DFT results

RbZr2(PO4)3 in R-3c by r²SCAN => electron effective mass m* 5.80 mₑ
K$_{2}$LiCoF$_{6}$ in No. 71 by r²SCAN+U => electron effective mass m* 17.00 mₑ
C$_{28}$H$_{36}$S$_{2}$ in No. 2 by r²SCAN+rVV10 => electron effective mass m* 3.30 mₑ
CaLaGaO$_{4}$ in No. 62 by r²SCAN => electron effective mass m* 0.50 mₑ
Rb$_{3}$AsO$_{3}$ in No. 198 by r²SCAN => electron effective mass m* 2.10 mₑ
Rb$_{2}$Ge$_{2}$O$_{3}$ in No. 199 by r²SCAN => electron effective mass m* 1.20 mₑ
C10H10ClNO3 in P21 by r²SCAN+rVV10 => electron effective mass m* 4.20 mₑ
LiTlZnTe2 in C2/m by r²SCAN+rVV10 => electron effective mass m* 0.42 mₑ
SrIn$_{2}$F$_{6}$ in No. 15 by r²SCAN => electron effective mass m* 1.20 mₑ
LiCdPSe4 in I-4 by r²SCAN+rVV10 => electron effective mass m* 1.20 mₑ
C$_{17}$H$_{16}$N$_{2}$O$_{4}$ in No. 2 by r²SCAN+rVV10 => electron effective mass m* 6.50 mₑ
alpha-ZnC$_{2}$O$_{4}$·2H$_{2}$O by r²SCAN+rVV10 => electron effective mass m* 2.70 mₑ